- BaMgAg2P2O8 in P-3: r2SCAN electron band mass 0.44 m0
- InGa3Al4N8 in P3m1, +0.75% uniaxial strain along [0001]: r2SCAN electron band mass 0.33 m0
- LiBaSrO6At in F-43m: HSE06 electron band mass 0.54 m0
- Ag8SiGe3S12 in P1: PBEsol electron band mass 0.18 m0
- CdMgO2 in I-42d: SCAN electron band mass 0.27 m0
- stibnite antimony(III) sulfide in Pnma, +2.25% shear strain between [001] and [010]: r2SCAN+rVV10 electron band mass 0.40 m0
- calcia, -1.2% biaxial strain in the (110) plane: GLLB-SC (remark: doubtful) electron band mass 0.63 m0; vs measured: unstrained CaO (phase not stated): electron mass = 0.5 m_e (700 K, Hall mobility)
- Mg2CdCl6 in C2/m: r2SCAN+rVV10 electron band mass 0.53 m0
- Sr4PBr5 in C2/m: PBEsol electron band mass 0.50 m0
- Ag2ScGaS4 in I-42m: WC electron band mass 0.71 m0
- SrBi2O6 in P-31m, at 2.5 GPa: PBEsol electron band mass 0.37 m0
- InGaPAs in Pmm2: LDA (remark: doubtful: the gap is so narrow that the bands may be inverted) electron band mass 0.02 m0
- TlNiAlF6 in P312, +2.4% biaxial strain in the (0001) plane: WC (remark: doubtful) electron band mass 5.46 m0
- ZrTi3O8 in Pm, -2.4% uniaxial strain along [010]: WC electron band mass 4.03 m0
- C5H10N2O5 in C2/c, at 0.5 GPa: HSE06+D3(BJ) electron band mass 6.30 m0
- Al4Te3Se3 in Cm: vdW-DF-C09 (remark: doubtful) electron band mass 0.38 m0
- Sn2Pb2GeSTe4 in Imm2, +0.5% biaxial strain in the (001) plane: r2SCAN (remark: doubtful) electron band mass 0.18 m0
- CdZn3Se3Te in R3m, on the lattice of MgZn3Se3Te: SOGGA electron band mass 0.07 m0
- C34H20F4O2 in P-1, at 4.5 GPa: r2SCAN+rVV10 (remark: doubtful) electron band mass 1.98 m0
- Sr2GeO2Te2 in C2/m: r2SCAN (remark: doubtful) electron band mass 1.39 m0
- Mg2Cd2HgTe5 in Cm: r2SCAN electron band mass 0.13 m0
- Bi2CN2O2 in P-3m1: rMGGAC electron band mass 0.70 m0
- AgAuSiSSe2 in P21: SG4 electron band mass 1.50 m0
- TlAg2AuS2 in C2/c: PBEsol electron band mass 0.27 m0